Compound & Symmetry & Case & Functional & Remark & Result \\
\hline
MgZnO2 & #8 & +1.6% (001) biaxial strain, out-of-plane dimension fixed & DFT (r2SCAN) & - & mean nearest-neighbour (NN) spacing 1.988 Å; shortest Zn–neighbor distance in the first coordination shell 1.987 Å; longest center-to-vertex distance in the Zn coordination polyhedron 2.018 Å \\
C4H8N3O4P & #1 & - & LMBJ & doubtful & average electron effective mass 7.62 m_0 \\
HfTi2Cr2N5 & #160 & - & LDA (VWN) & - & density of states within about 0.2 eV of the Fermi energy 0.408 states/eV per atom; spin polarization around the Fermi energy -2.41 %; maximum site-projected spin moment 2.086 μB \\
Ta4MoSi3C8 & #156 & - & mBEEF & - & density of states within about 0.4 eV of the Fermi energy 0.401 states/eV per atom \\
Li4SnSiS6 & #1 & - & hybrid DFT (HSE06) & - & E_onset (α = 10 μm⁻¹) 4.007 eV; power reflection coefficient at 589 nm 13.41 %; n(589 nm) 2.155; imaginary refractive index (589 nm) 0.000; n(193 nm) 2.735; imaginary refractive index (193 nm) 1.111 \\
Al5SiS4 & #87 & pressure: 8 GPa & PET-MAD-S 1.6 (machine-learned potential) & - & cell volume per atom 15.4 Å3/atom \\
PtAg2Au2 & #8 & - & hybrid DFT (HSE06) & - & theoretical energy gap 0.00 eV \\
Sc2TiN3 & #63 & - & TM & doubtful: it includes the strain energy of another functional's geometry & formation enthalpy -1.95 eV atom⁻¹ \\